Formula	Symmetry	Method	Transverse speed of sound in a polycrystal [km/s]	Elastic Debye temperature [K]
orthorhombic Al2AsSbO8	No. 65	DFT-LDA	5.032	788.4
orthorhombic PtRh3	No. 65	DFT (PBEsol)	3.181	439.1
SrLuAuSTe2	Cmcm	DFT (PBEsol)	1.839	206.4
rhombohedral InGaAl3N5	No. 160	DFT (PBEsol)	4.415	646.7
tetragonal Fr2PIBr4	No. 107	DFT (PBEsol)	1.094	105.7
monoclinic MnCdCl2	No. 12	r2SCAN meta-GGA	1.252	138.0
rhombohedral Cu3AsSe3S	No. 160	PET-OMat-S (machine-learned potential)	1.846	224.0
monoclinic Hf2ZrN4	No. 12	DFT (PBEsol)	3.673	514.9